According to r²SCAN, La1 S2 Sc1 in #123 (on the lattice of LaYS2) has a nearest-neighbor distance averaged over all atoms of 2.858 Å and a mean Sc-site bond distance (CN = 6) of 2.862 Å.